Compound, Space group, Case, Method, Average nearest-neighbor distance ⟨dNN⟩ [Å], Distance between the top and bottom atomic planes of the slab [Å], Minimum nearest-neighbour distance [Å]
trigonal B₂NP(112̄0) surface, "P3m1, No. 156", 5.8 Å thick film, PBEsol, 1.567, 5.395, 1.443